{"compound": "alpha-aluminum oxide", "system": "Li on the Al site, net spin 1 μB at charge +1 and 0 μB at charge 0", "method": "HISS + one-dimensional multiphonon theory with HSE06 coupling", "remark": "such values missed their lab check badly, and real capture can be far faster", "hole capture cross section by direct multiphonon emission at room temperature for the defect in charge state 0 [cm²]": 2.3e-15}
{"compound": "4H-silicon carbide", "space_group": "P63mc, no. 186", "system": "vacancy–As defect pair (V_Si–As_Si), on the hexagonal site of Si and the quasi-cubic site of Si, net spin 2 μB at charge +1 and 3 μB at charge 0, in a metastable form at charge +1", "method": "DD-r²SCAN + one-dimensional multiphonon theory with HSE06 coupling", "remark": "the same atoms are lower as another defect; may be a broken-symmetry spin state; the spin is unsure; such values missed their lab check badly, and real capture can be far faster", "hole capture cross section by direct multiphonon emission at room temperature for the defect in charge state 0 [cm²]": 1.2e-17}